First-principles data

We ran B2GP-PLYP-D3(BJ)//ωB97X-D3(BJ) on the gas-phase reaction e + SiClI → SiCl + I⁺ + 2e (remark: not checked against measurements) and found that its Eth (thermochemical, 0 K) is 13.19 eV.
We ran scalar-relativistic PBE0 on an isolated pair of neutral Mo and Pb atoms (lowest electronic state found, relative to the separate atoms) (remark: not checked against measurements; lacks spin-orbit coupling, which matters here) and found that its pair interaction energy at an interatomic distance of 1.1 Å is 190.5 eV, its pair interaction energy at an interatomic distance of 1.2 Å is 126.9 eV, its pair interaction energy at an interatomic distance of 1.3 Å is 85.53 eV, its pair interaction energy at an interatomic distance of 1.4 Å is 58.06 eV, its pair interaction energy at an interatomic distance of 1.5 Å is 39.14 eV and its pair interaction energy at an interatomic distance of 1.6 Å is 26.07 eV.